Calculated properties

Q: What does the RPA on two polymorphs give for NbVO<sub>5</sub> (Pnma)?
A: The RPA correction to the energy relative to the starting structure is 0.0 meV per atom, the ΔE<sub>RPA</sub> relative to the initial structure is 0.0 meV per atom and the reduction in the energy above the starting structure due to the RPA correction is 0.0 meV per atom.

Q: What does the RPA on two polymorphs give for niobium dioxyfluoride (Cc)?
A: The RPA correction to the energy relative to the starting structure is 0.0 meV per atom and the ΔE<sub>RPA</sub> relative to the initial structure is 0.0 meV per atom.

Task: estimate the the RPA on two polymorphs result for moganite-type aluminum phosphate (P2/c).
Answer: RPA correction to the energy relative to the starting structure 0.0 meV per atom, ΔE<sub>RPA</sub> relative to the initial structure 0.0 meV per atom and reduction in the energy above the starting structure due to the RPA correction 0.0 meV per atom

Q: What does the RPA on two polymorphs give for akimotoite (magnesium metasilicate)?
A: The RPA correction to the energy relative to the starting structure is 0.0 meV per atom, the ΔE<sub>RPA</sub> relative to the initial structure is 0.0 meV per atom and the reduction in the energy above the starting structure due to the RPA correction is 0.0 meV per atom.

Q: What does the RPA on two polymorphs give for Mg<sub>2</sub>NbN<sub>3</sub> (C2/c)?
A: The RPA correction to the energy relative to the starting structure is 0.0 meV per atom, the ΔE<sub>RPA</sub> relative to the initial structure is 0.0 meV per atom and the reduction in the energy above the starting structure due to the RPA correction is 0.0 meV per atom.

Q: What does the RPA on two polymorphs give for alumina (Pbcn)?
A: The RPA correction to the energy relative to the starting structure is 0.0 meV per atom and the ΔE<sub>RPA</sub> relative to the initial structure is 0.0 meV per atom.

Task: estimate the the RPA on two polymorphs result for spinel zinc aluminum selenide.
Answer: RPA correction to the energy relative to the starting structure 0.0 meV per atom and ΔE<sub>RPA</sub> relative to the initial structure 0.0 meV per atom

Task: estimate the the RPA on two polymorphs result for α-germanium nitride.
Answer: RPA correction to the energy relative to the starting structure 0.0 meV per atom, ΔE<sub>RPA</sub> relative to the initial structure 0.0 meV per atom and reduction in the energy above the starting structure due to the RPA correction 0.0 meV per atom

Q: What does the RPA on two polymorphs give for cubic strontium fluoride (Fm-3m)?
A: The RPA correction to the energy relative to the starting structure is 0.0 meV per atom and the ΔE<sub>RPA</sub> relative to the initial structure is 0.0 meV per atom.

Q: What does the RPA on two polymorphs give for scandium oxybromide (Pmmn)?
A: The RPA correction to the energy relative to the starting structure is 0.0 meV per atom and the ΔE<sub>RPA</sub> relative to the initial structure is 0.0 meV per atom.

Q: What does the RPA on two polymorphs give for cesium perchlorate (Pnma)?
A: The RPA correction to the energy relative to the starting structure is 0.0 meV per atom and the ΔE<sub>RPA</sub> relative to the initial structure is 0.0 meV per atom.

Q: What does the RPA on two polymorphs give for cyclododecasulfur (sulfur)?
A: The RPA correction to the energy relative to the starting structure is 0.0 meV per atom and the ΔE<sub>RPA</sub> relative to the initial structure is 0.0 meV per atom.

Task: estimate the the RPA on two polymorphs result for PbF2 (Fm-3m).
Answer: RPA correction to the energy relative to the starting structure 0.0 meV per atom, ΔE<sub>RPA</sub> relative to the initial structure 0.0 meV per atom and reduction in the energy above the starting structure due to the RPA correction 0.0 meV per atom

Q: What does the RPA on two polymorphs give for triclinic bismuth niobate?
A: The RPA correction to the energy relative to the starting structure is 0.0 meV per atom and the ΔE<sub>RPA</sub> relative to the initial structure is 0.0 meV per atom.

Q: What does the RPA on two polymorphs give for anhydrite (CaSO4) (Cmcm)?
A: The RPA correction to the energy relative to the starting structure is 0.0 meV per atom and the ΔE<sub>RPA</sub> relative to the initial structure is 0.0 meV per atom.

Q: What does the RPA on two polymorphs give for germanium?
A: The RPA correction to the energy relative to the starting structure is 0.0 meV per atom and the ΔE<sub>RPA</sub> relative to the initial structure is 0.0 meV per atom.

Task: estimate the the RPA on two polymorphs result for beta-VO(PO4) (Pnma).
Answer: RPA correction to the energy relative to the starting structure 0.0 meV per atom and ΔE<sub>RPA</sub> relative to the initial structure 0.0 meV per atom

Task: estimate the the RPA on two polymorphs result for rock-salt RbF (Fm-3m).
Answer: RPA correction to the energy relative to the starting structure 0.0 meV per atom and ΔE<sub>RPA</sub> relative to the initial structure 0.0 meV per atom

Q: What does the RPA on two polymorphs give for YVO4 (I41/amd)?
A: The RPA correction to the energy relative to the starting structure is 0.0 meV per atom and the ΔE<sub>RPA</sub> relative to the initial structure is 0.0 meV per atom.

Task: estimate the the RPA on two polymorphs result for β-calcium borohydride (P4<sub>2</sub>/m).
Answer: RPA correction to the energy relative to the starting structure 0.0 meV per atom and ΔE<sub>RPA</sub> relative to the initial structure 0.0 meV per atom